{"compound": "bulk GaSb (F-43m) in which 3.12% of the gallium sites are occupied by yttrium (impurity density 5.5×10²⁰ cm⁻³)", "system": "dopants neutral and periodically arranged, cell fixed at undoped r2SCAN+rVV10, Wyckoff site symmetry 3m, no SOC", "method": "LAK on r2SCAN geometries", "remark": "not checked against measurements; another form is close in energy, and other methods may prefer it", "shift of the valence band edge on doping (aligned at the host's cores) [eV]": 0.088, "spectral weight kept by the valence band edge [%]": 88, "share of the valence band edge on Y [%]": 1.9, "shift of the conduction band edge on doping (aligned at the host's cores) [eV]": 0.042, "spectral weight kept by the conduction band edge [%]": 83, "share of the conduction band edge on Y [%]": 0.5}
{"compound": "Sn-substituted α-Ga₂O₃ (R-3c) ([Sn] = 1.3×10²¹ cm⁻³, 3.12% of Ga sites)", "system": "neutral dopants in a periodic supercell, undoped r2SCAN lattice parameters, without SOC", "method": "LAK on r2SCAN geometries", "remark": "not checked against measurements", "shift of the valence band edge on doping (aligned at the host's cores) [eV]": -0.056, "spectral weight kept by the valence band edge [%]": 98, "share of the valence band edge on Sn [%]": 0.1, "shift of the conduction band edge on doping (aligned at the host's cores) [eV]": -0.116, "spectral weight kept by the conduction band edge [%]": 99, "share of the conduction band edge on Sn [%]": 4.0}
{"compound": "InAlP₂:Sn (P-4m2, 12.5% of Al sites, [Sn] = 1.4×10²¹ cm⁻³)", "system": "non-SOC calculation, ordered alloy host at its undoped r2SCAN lattice constants, periodic neutral impurity array", "method": "r2SCAN", "remark": "not checked against measurements; its carriers are neither clearly free nor bound", "shift of the valence band edge on doping (aligned at the host's cores) [eV]": -0.048, "spectral weight kept by the valence band edge [%]": 97, "share of the valence band edge on Sn [%]": 1.1, "spin splitting of the valence band edge (minority minus majority) [eV]": 0.027, "shift of the conduction band edge on doping (aligned at the host's cores) [eV]": -0.066, "spectral weight kept by the conduction band edge [%]": 98}
{"compound": "bulk InP (F-43m) in which 3.12% of the indium sites are occupied by zirconium (impurity density 6.1×10²⁰ cm⁻³)", "system": "dopants neutral and periodically arranged, cell fixed at undoped r2SCAN+rVV10, Wyckoff site symmetry -42m, no SOC", "method": "LAK on r2SCAN geometries", "remark": "not checked against measurements; another form is close in energy, and other methods may prefer it", "shift of the valence band edge on doping (aligned at the host's cores) [eV]": -0.087, "spectral weight kept by the valence band edge [%]": 94, "share of the valence band edge on Zr [%]": 1.7, "spin splitting of the valence band edge (minority minus majority) [eV]": 0.006, "shift of the conduction band edge on doping (aligned at the host's cores) [eV]": 0.052, "spectral weight kept by the conduction band edge [%]": 96}
{"compound": "cubic BN (F-43m) with Ge on 3.12% of the B sites (2.7×10²¹ cm⁻³)", "system": "periodic array of neutral dopants, at the undoped r2SCAN lattice, no spin-orbit coupling", "method": "r2SCAN", "remark": "not checked against measurements", "shift of the valence band edge on doping (aligned at the host's cores) [eV]": -0.078, "spectral weight kept by the valence band edge [%]": 98, "share of the valence band edge on Ge [%]": 0.9, "shift of the conduction band edge on doping (aligned at the host's cores) [eV]": -0.233, "spectral weight kept by the conduction band edge [%]": 98, "share of the conduction band edge on Ge [%]": 9.7}
{"compound": "Ge (Fd-3m) substitutionally doped with 1.4×10²¹ cm⁻³ S (3.12 at.%)", "system": "periodic dopants in the neutral charge state, undoped r2SCAN lattice vectors, spin-orbit effects omitted, bottom of the conduction band taken at L", "method": "HSE06 on r2SCAN geometries", "remark": "not checked against measurements; its carriers are neither clearly free nor bound", "shift of the valence band edge on doping (aligned at the host's cores) [eV]": -0.202, "spectral weight kept by the valence band edge [%]": 91, "share of the valence band edge on S [%]": 2.9}
{"compound": "GaP (F-43m) with C on 6.25% of the P sites (1.5×10²¹ cm⁻³)", "system": "periodic array of neutral dopants, at the undoped r2SCAN lattice, no spin-orbit coupling", "method": "r2SCAN", "remark": "not checked against measurements", "shift of the valence band edge on doping (aligned at the host's cores) [eV]": 0.078, "spectral weight kept by the valence band edge [%]": 98, "share of the valence band edge on C [%]": 4.4, "shift of the conduction band edge on doping (aligned at the host's cores) [eV]": 0.086, "spectral weight kept by the conduction band edge [%]": 96, "share of the conduction band edge on C [%]": 0.8}
{"compound": "P-4m2 phase of Si₃Ge with beryllium substituted for 6.25% of its germanium atoms (7.5×10²⁰ dopants per cm³)", "system": "non-SOC calculation, ordered alloy host at its undoped r2SCAN lattice constants, periodic neutral impurity array", "method": "HSE06 on r2SCAN geometries", "remark": "not checked against measurements", "shift of the valence band edge on doping (aligned at the host's cores) [eV]": 0.245, "spectral weight kept by the valence band edge [%]": 95, "share of the valence band edge on Be [%]": 3.8, "shift of the conduction band edge on doping (aligned at the host's cores) [eV]": 0.120, "spectral weight kept by the conduction band edge [%]": 93, "share of the conduction band edge on Be [%]": 0.7}